tetragonal Bi4 O3 Sr10 (I4/mmm), neutral Bi-on-Sr antisite (Bi_Sr) (site 2 of 4), pure-element reservoirs, 34-atom supercell | HSE (remark: doubtful: it includes the strain energy of another functional's geometry) | E_f -0.73 eV
monoclinic Al1 In4 P1 Sb4 (Cm), neutral In vacancy (V_In) (site 3 of 4), pure-element reservoirs, 30-atom supercell | MACE-MPA-0 (machine-learned potential) | E_f 1.23 eV
cubic B1 Co6 Sc2 (Fm-3m), neutral B vacancy (V_B), pure-element reservoirs, 36-atom supercell | r²SCAN | E_f -1.27 eV
tetragonal Ge3 Si2 (I41/amd), neutral Ge self-interstitial (Ge_i), Ge-rich limit, 30-atom supercell | GGA-PBEsol | E_f 3.04 eV
orthorhombic Pt1 Ta1 Te5 (Cmcm), neutral H at an interstitial site (H_i), pure-element reservoirs, 42-atom supercell | optB88-vdW (remark: doubtful: it includes the strain energy of another functional's geometry) | E_f 0.93 eV
tetragonal Cu4 Ga1 La2 Zn3 (P-4m2), neutral Ga self-interstitial (Ga_i), pure-element reservoirs, 30-atom supercell | HSE (remark: doubtful: it includes the strain energy of another functional's geometry) | E_f 0.59 eV
BaSrSiO4 (P21/m), neutral Sr interstitial, 56-atom cell, from the pure elements | r2SCAN+D4 | E_f 5.24 eV
monoclinic Au8 Cu1 Ge2 (C2/m), neutral N at an interstitial site (N_i), pure-element reservoirs, 33-atom supercell | GGA-PBEsol (remark: doubtful: the cell, or its vacuum, may be too small for this result) | E_f 2.18 eV
Hf3Sn2S3Se7 (P3m1), neutral S-on-Sn antisite (site 2 of 2), 45-atom cell, from the pure elements | DFT-LDA (remark: doubtful: it includes the strain energy of another functional's geometry) | E_f 1.35 eV
orthorhombic Co2 Sc5 Te1 (Fmmm), neutral Sc-on-Co antisite (Sc_Co), pure-element reservoirs, 32-atom supercell | HSE (remark: doubtful: it includes the strain energy of another functional's geometry) | E_f 1.42 eV
tetragonal Au4 Ba3 Pd4 (I-42m), neutral Au vacancy (V_Au), pure-element reservoirs, 33-atom supercell | r²SCAN | E_f 1.34 eV
Sn4S3Se4Te (R3m), neutral Te-on-Sn antisite (next to 3 S and 3 Se), 24-atom cell, from the pure elements | HSE (remark: doubtful: it includes the strain energy of another functional's geometry) | E_f 1.64 eV